amorphous oxide with a metal composition of In:Ga:Zn = 1:1:2, In atom (bonded to 6 O; 3.34 Å from the defect) at an O vacancy holding one H (charge +1; as H on metal; the missing O was bonded to 1 In, 1 Ga and 2 Zn; nearest metals Zn at 1.9 Å, Ga at 1.9 Å, In at 2.2 Å, Zn at 2.4 Å and In at 3.4 Å) / LAK on r²SCAN geometries (remark: such values missed their lab check, which had only other elements; a learned potential made the glass; the sign means little, as η is near 1) / ¹¹⁵In NQCC (C_Q): 351 MHz
amorphous oxide with a metal composition of In:Ga:Zn = 2:1:3, In atom (bonded to 5 O; 3.86 Å from the defect) at an O vacancy (charge 0; the missing O was bonded to 1 In, 2 Ga and 1 Zn; nearest metals Ga at 1.5 Å, In at 1.9 Å, Zn at 2.0 Å, Ga at 2.4 Å and In at 3.2 Å) / HSE06 on r²SCAN geometries (remark: such values missed their lab check, which had only other elements; a learned potential made the glass) / ¹¹⁵In NQCC (C_Q): 248 MHz
InGaZnO4 in the amorphous phase, In atom (bonded to 5 O at 2.01 to 2.28 Å), pristine, quenched model 2 / HSE06 on r²SCAN geometries (remark: such values missed their lab check, which had only other elements; a learned potential made the glass; the sign means little, as η is near 1) / ¹¹⁵In NQCC (C_Q): -222 MHz
amorphous In-Ga-Zn oxide (In:Ga:Zn = 3:1:2), In atom (bonded to 6 O at 2.09 to 2.32 Å), defect-free, quenched sample 7 / DFT-r2SCAN (remark: such values missed their lab check, which had only other elements; a learned potential made the glass) / ¹¹⁵In NQCC (C_Q): 233 MHz / η_Q: 0.47
amorphous In2O3, In atom (bonded to 6 O at 2.03 to 2.26 Å), defect-free, quenched sample 1 / r²SCAN with semicore states (remark: such values missed their lab check, which had only other elements; a learned potential made the glass; the sign means little, as η is near 1) / ¹¹⁵In NQCC (C_Q): 185 MHz
amorphous oxide with a metal composition of In:Ga:Zn = 2:1:1, In atom (with a share of the trapped electrons; neighbours O at 2.07, 2.11 and 2.20 Å; nearest metal Zn at 2.63 Å; 4.41 Å from the defect) at interstitial H (charge -1; as a hydroxyl; nearest metals In at 2.5 Å, Zn at 2.6 Å, Ga at 2.6 Å, In at 2.6 Å and In at 3.0 Å) / HSE06 on r²SCAN geometries (remark: such values missed their lab check, which had only other elements; a learned potential made the glass; it may ionize in a larger cell; metals trap two of the electrons, and in HSE06 such forms are almost never as stable as charge +1; includes a lasting rearrangement of the glass; the sign means little, as η is near 1) / ¹¹⁵In NQCC (C_Q): -250 MHz / η_Q: 0.94
a-InGaO (In:Ga = 3:1), In atom (bonded to 6 O; 3.69 Å from the defect) at an O vacancy holding two H (charge +2; as one H on metal and a hydroxyl; the missing O was bonded to 3 In; nearest metals In at 1.8 Å, In at 2.2 Å, In at 2.3 Å, In at 3.7 Å and In at 3.7 Å) / HSE06 on r²SCAN geometries (remark: such values missed their lab check, which had only other elements; a learned potential made the glass) / ¹¹⁵In NQCC (C_Q): -267 MHz
amorphous oxide with a metal composition of In:Ga:Zn = 4:1:1, In atom (neighbours O at 2.08, 2.11, 2.17, 2.21 and 2.25 Å; nearest metal Zn at 3.15 Å; 2.44 Å from the defect) at an O vacancy (charge +2; the missing O was bonded to 3 In and 1 Zn; nearest metals Zn at 2.1 Å, In at 2.4 Å, In at 2.7 Å, In at 2.8 Å and Ga at 3.2 Å) / LAK on r²SCAN geometries (remark: such values missed their lab check, which had only other elements; a learned potential made the glass; includes a lasting rearrangement of the glass) / ¹¹⁵In NQCC (C_Q): 304 MHz / η_Q: 0.33
amorphous oxide with a metal composition of In:Ga:Zn = 5:1:3, In atom (bonded to 6 O at 2.08 to 2.43 Å), pristine, quenched model 2 / HSE06 on r²SCAN geometries (remark: such values missed their lab check, which had only other elements; a learned potential made the glass) / ¹¹⁵In NQCC (C_Q): -266 MHz
a-InZnO (In:Zn = 5:1), In atom (bonded to 6 O; 2.73 Å from the defect) at interstitial H (charge -1; as a hydroxyl; nearest metals In at 2.6 Å, In at 2.7 Å, In at 2.8 Å, In at 2.9 Å and In at 2.9 Å) / DFT-r2SCAN (remark: such values missed their lab check, which had only other elements; a learned potential made the glass; it may ionize in a larger cell; metals trap two of the electrons, and in HSE06 such forms are almost never as stable as charge +1; includes a lasting rearrangement of the glass) / ¹¹⁵In NQCC (C_Q): -341 MHz / η_Q: 0.82
amorphous oxide with a metal composition of In:Ga:Zn = 3:1:1, In atom (with a share of the trapped electrons; neighbours O at 2.14, 2.17, 2.20 and 2.34 Å; nearest metal Ga at 2.73 Å; 1.45 Å from the defect) at an O vacancy (charge 0; the missing O was bonded to 2 In, 1 Ga and 1 Zn; nearest metals In at 1.4 Å, Ga at 1.7 Å, Zn at 2.5 Å, In at 2.5 Å and In at 3.7 Å) / LAK on r²SCAN geometries (remark: such values missed their lab check, which had only other elements; a learned potential made the glass) / ¹¹⁵In NQCC (C_Q): -168 MHz / η_Q: 0.31
a-InZnO (In:Zn = 1:3), In atom (with a share of the trapped electrons; neighbours O at 2.20, 2.21, 2.32 and 2.32 Å; nearest metal Zn at 2.87 Å; 1.9 Å from the defect) at an O vacancy (charge 0; the missing O was bonded to 1 In and 3 Zn; nearest metals Zn at 1.7 Å, In at 1.9 Å, Zn at 1.9 Å, Zn at 2.2 Å and Zn at 3.0 Å) / DFT-r2SCAN (remark: such values missed their lab check, which had only other elements; a learned potential made the glass; it may ionize in a larger cell) / ¹¹⁵In NQCC (C_Q): -208 MHz / η_Q: 0.78
amorphous In-Zn oxide (In:Zn = 1:1), In atom (bonded to 5 O at 2.05 to 2.25 Å), defect-free, quenched sample 4 / r²SCAN with semicore states (remark: such values missed their lab check, which had only other elements; a learned potential made the glass) / ¹¹⁵In NQCC (C_Q): 149 MHz
amorphous In-Ga-Zn oxide (In:Ga:Zn = 10:1:1), In atom (bonded to 5 O and 1 H; to 6 O without the defect; 2.13 Å from the defect) at an O vacancy holding two H (charge 0; as two H on metals; the missing O was bonded to 4 In; nearest metals In at 2.1 Å, In at 2.2 Å, In at 2.3 Å, In at 2.3 Å and In at 3.4 Å) / DFT-r2SCAN (remark: such values missed their lab check, which had only other elements; a learned potential made the glass; the sign means little, as η is near 1) / ¹¹⁵In NQCC (C_Q): 213 MHz / η_Q: 0.91
a-InGaO (In:Ga = 1:1), In atom (bonded to 5 O; to 6 O without the defect; 2.40 Å from the defect) at an O vacancy holding one H (charge +1; as H on metal; the missing O was bonded to 3 In and 1 Ga; nearest metals Ga at 1.8 Å, In at 2.3 Å, In at 2.4 Å, Ga at 3.2 Å and In at 3.3 Å) / DFT-r2SCAN (remark: such values missed their lab check, which had only other elements; a learned potential made the glass) / ¹¹⁵In NQCC (C_Q): -133 MHz / η_Q: 0.73
amorphous oxide with a metal composition of In:Ga:Zn = 2:1:2, In atom (bonded to 5 O; to 6 O without the defect; 2.60 Å from the defect) at an O vacancy holding two H (charge +2; as one H on metal and a hydroxyl; the missing O was bonded to 2 In, 1 Ga and 1 Zn; nearest metals Zn at 1.9 Å, In at 2.2 Å, Ga at 2.4 Å, In at 2.6 Å and Zn at 3.2 Å) / HSE06 on r²SCAN geometries (remark: such values missed their lab check, which had only other elements; a learned potential made the glass) / ¹¹⁵In NQCC (C_Q): -192 MHz
amorphous oxide with a metal composition of In:Ga:Zn = 5:1:6, In atom (bonded to 6 O at 2.10 to 2.35 Å) (the higher in coupling of 2 such), pristine, quenched model 2 / DFT-r2SCAN (remark: such values missed their lab check, which had only other elements; a learned potential made the glass) / ¹¹⁵In NQCC (C_Q): 260 MHz / η_Q: 0.12
amorphous In-Zn oxide (In:Zn = 2:1), In atom (bonded to 5 O; to 6 O without the defect; 3.55 Å from the defect) at interstitial H (charge +1; as a hydroxyl; nearest metals In at 2.4 Å, In at 2.7 Å, In at 2.8 Å, In at 2.9 Å and In at 3.3 Å) / DFT-r2SCAN (remark: such values missed their lab check, which had only other elements; a learned potential made the glass) / ¹¹⁵In NQCC (C_Q): -222 MHz / η_Q: 0.70
amorphous oxide with a metal composition of In:Ga:Zn = 1:1:4, In atom (bonded to 5 O; 3.45 Å from the defect) at interstitial H (charge +1; as a hydroxyl; nearest metals Zn at 2.4 Å, Zn at 2.4 Å, Zn at 2.5 Å, Zn at 2.7 Å and Zn at 2.8 Å) / HSE06 on r²SCAN geometries (remark: such values missed their lab check, which had only other elements; a learned potential made the glass; the sign means little, as η is near 1) / ¹¹⁵In NQCC (C_Q): -180 MHz
amorphous In-Ga-Zn oxide (In:Ga:Zn = 2:2:1), In atom (bonded to 5 O at 2.03 to 2.19 Å), defect-free, quenched sample 5 / LAK on r²SCAN geometries (remark: such values missed their lab check, which had only other elements; a learned potential made the glass) / ¹¹⁵In NQCC (C_Q): -223 MHz
amorphous In-Ga-Zn oxide (In:Ga:Zn = 4:2:3), In atom (bonded to 5 O; 2.55 Å from the defect) at interstitial H (charge -1; as a hydroxyl; nearest metals In at 2.6 Å, In at 2.7 Å, In at 2.8 Å, In at 2.8 Å and Zn at 3.1 Å) / LAK on r²SCAN geometries (remark: such values missed their lab check, which had only other elements; a learned potential made the glass; it may ionize in a larger cell; metals trap two of the electrons, and in HSE06 such forms are almost never as stable as charge +1; includes a lasting rearrangement of the glass) / ¹¹⁵In NQCC (C_Q): 358 MHz
a-InZnO (In:Zn = 1:2), In atom (bonded to 4 O and 1 H; to 5 O without the defect; 1.93 Å from the defect) at an O vacancy holding two H (charge 0; as two H on metals; the missing O was bonded to 2 In and 2 Zn; nearest metals Zn at 1.9 Å, In at 2.1 Å, In at 2.2 Å, Zn at 3.0 Å and Zn at 3.3 Å) / DFT-r2SCAN (remark: such values missed their lab check, which had only other elements; a learned potential made the glass) / ¹¹⁵In NQCC (C_Q): 280 MHz / η_Q: 0.53